Computed values

- GaAlP2 (space group P3m1), neutral H interstitial, 36-atom cell, from the pure elements: GGA-PBEsol formation energy 1.86 eV
- ordered Hf0.5Ti0.5Si1.5Ge0.5 (space group Cm), neutral V(Ge) (next to 4 Hf, 2 Si and 2 Ti), relative to the pure elements, supercell of 24 atoms: PET-OMat-S (machine-learned potential) formation energy 0.91 eV
- MoN2Nb (space group P3m1), neutral Mo(Nb) (site 2 of 2), relative to the pure elements, supercell of 32 atoms: optB88-vdW (remark: doubtful: it includes the strain energy of another functional's geometry) formation energy 1.12 eV
- ordered W0.25Mo0.75S0.5Se1.5 (space group Cm), neutral V(Mo) (site 1 of 3), relative to the pure elements, supercell of 24 atoms: r2SCAN+D3(BJ) formation energy 5.61 eV